DFT results

Task: estimate the derived from PBEsol and from the RPA on formation and cohesion (on PBE's orbitals) result for V2N (space group Pnnm).
Answer: formation energy correction (RPA) 0.17 eV/atom